Simulation summary

Crystal  System  Method  Theoretical bandgap [eV]
CsCl-type RuZr  pressurized to 12 GPa  GGA-PBEsol  0.00